Simulation summary

α-PbO2-structured TiO2 with 1 Mg_Ti and 2 Sb_Ti substitutions in 16 formula units, minimum-energy configuration among those examined, symmetry C2, at zero applied stress | r²SCAN+rVV10 (remark: not checked against measurements; the α-PbO2-type cell's phonons weren't tested) | shortest crystallographic axis length 4.554 Å | second-longest lattice constant 4.926 Å | length of the longest cell axis 5.526 Å | cell volume per formula unit 31.00 Å³ | maximum deviation of the atoms from their ideal crystallographic positions 0.14 Å
anatase TiO2 supercell of 16 formula units with 1 La and 1 V substituting for Ti, minimum-energy configuration among those examined, symmetry P1, at zero applied stress | r²SCAN+rVV10 (remark: not checked against measurements) | shortest crystallographic axis length 3.782 Å | second-longest lattice constant 3.785 Å | length of the longest cell axis 9.872 Å | cell volume per formula unit 35.32 Å³ | maximum deviation of the atoms from their ideal crystallographic positions 0.89 Å